First-principles data

DFT (PBEsol) predicts that In3AlO6 [R3] (+1% biaxial strain in the (11-20) plane) has a total energy per atom referenced to zero strain of 1.779 meV atom⁻¹ and a direction-averaged in-plane stress σip (positive for tension) of 2.689 GPa.